At the r2SCAN level, diaspore (AlO(OH)) shows a nearest neighbours (O–H) of 0.99 Å and a nearest neighbours (Al–O) of 1.85 Å.

At the r2SCAN level, Y4CoPd3 (Pmm2) shows a nearest neighbours (Co–Pd) of 2.80 Å, a nearest neighbours (Pd–Pd) of 2.85 Å, a nearest neighbours (Y–Co) of 2.85 Å and a nearest neighbours (Y–Pd) of 2.92 Å.

At the r2SCAN+rVV10 level, KSrPS4 (Pnma) shows a nearest neighbours (P–S) of 2.03 Å, a nearest neighbours (Sr–S) of 2.97 Å and a nearest neighbours (K–S) of 3.32 Å.

At the r2SCAN level, La2IrSn3 (Cm) shows a nearest neighbours (Ir–Sn) of 2.64 Å, a nearest neighbours (La–Ir) of 3.01 Å and a nearest neighbours (La–Sn) of 3.26 Å.